Formula	Symmetry	System	Method	Remark	Result
CuInS4Y2	Cmcm, #63	hole transport	r2SCAN with spin–orbit coupling	The undoped crystal's own electrons and holes change the coefficient by 10 μV/K or more up to 10¹⁸ per cm³ at 900 K, and the second set's often at heavier doping and lower temperature too. Those values hang on the gap, and on giving electrons and holes the same relaxation time. r2SCAN usually makes a gap too narrow. HSE06 gives these bands a gap of 1.35 eV	Seebeck coefficient at 900 K (doping 1e+18 per cm³) 275 μV/K; Seebeck coefficient at 900 K (doping 1e+19 per cm³) 426 μV/K; Seebeck coefficient at 900 K (doping 1e+20 per cm³) 246 μV/K; Seebeck coefficient at 900 K (doping 1e+21 per cm³) 108 μV/K
GaInO2	R-3m, #166	-	r2SCAN meta-GGA	-	rms displacement along one axis at 0 K (In) 0.037 Å; rms displacement along one axis at 0 K (Ga) 0.036 Å; rms displacement along one axis at 0 K (O) 0.051 Å
Ba3In2O16P4	P2_1/c, #14	-	r2SCAN meta-GGA	-	energy above hull 0.0 meV/atom; cohesive energy 5.54 eV/atom; density 4.79 g/cm³
strontium pyroniobate	Cmc2_1, #36	-	r2SCAN meta-GGA	-	highest polar longitudinal frequency 867 cm-1